{"compound": "La5Al5Sn intermetallic", "space_group": "P-6m2, No. 187", "method": "r2SCAN", "density of states at the Fermi energy [per eV per atom]": 0.74}
{"compound": "Tl4Sc3PaTe8", "space_group": "R-3m", "method": "r²SCAN+rVV10", "density of states at the Fermi energy [per eV per atom]": 0.22}
{"compound": "calcium palladium silicide Ca3Pd4Si4", "space_group": "Immm, No. 71", "method": "r2SCAN", "density of states at the Fermi energy [per eV per atom]": 0.40}
{"compound": "Sc3Zn2Al intermetallic", "space_group": "P4/mmm, No. 123", "method": "r2SCAN", "density of states at the Fermi energy [per eV per atom]": 0.72}
{"compound": "strontium bismuth antimonide Sr8Bi5Sb", "space_group": "I-4, No. 82", "method": "r²SCAN+rVV10", "density of states at the Fermi energy [per eV per atom]": 0.79}
{"compound": "Rb2Mg3ScF12", "space_group": "R-3m", "method": "r2SCAN", "density of states at the Fermi energy [per eV per atom]": 0.47}
{"compound": "Ca5Ir2Bi intermetallic", "space_group": "I4/mcm, No. 140", "method": "r2SCAN", "density of states at the Fermi energy [per eV per atom]": 0.40}
{"compound": "Nb2Cr4Zn3C3", "space_group": "C2/c", "method": "r2SCAN", "density of states at the Fermi energy [per eV per atom]": 0.25}
{"compound": "tin arsenide SnAs", "space_group": "I4mm, No. 107", "method": "r²SCAN+rVV10", "density of states at the Fermi energy [per eV per atom]": 0.25}
{"compound": "TiPd6Zn5 intermetallic", "space_group": "P2/m, No. 10", "method": "r2SCAN", "density of states at the Fermi energy [per eV per atom]": 0.34}
{"compound": "Ta5FeRu6 intermetallic", "space_group": "Immm, No. 71", "method": "r2SCAN", "density of states at the Fermi energy [per eV per atom]": 0.44}
{"compound": "La3Ag3Zn8 intermetallic", "space_group": "Immm, No. 71", "method": "r2SCAN", "density of states at the Fermi energy [per eV per atom]": 0.53}
{"compound": "CoAl3 intermetallic", "space_group": "Pnma, No. 62", "method": "r2SCAN", "density of states at the Fermi energy [per eV per atom]": 0.24}
{"compound": "ordered YSb0.8As0.2", "space_group": "I4/mmm, No. 139", "method": "r²SCAN+rVV10", "density of states at the Fermi energy [per eV per atom]": 0.11}
{"compound": "cesium rhodium uranium selenide CsRhUSe3", "space_group": "Cmcm, No. 63", "method": "r²SCAN+rVV10", "density of states at the Fermi energy [per eV per atom]": 0.33}
{"compound": "PdAsS", "space_group": "P213, No. 198", "method": "r2SCAN", "density of states at the Fermi energy [per eV per atom]": 0.48}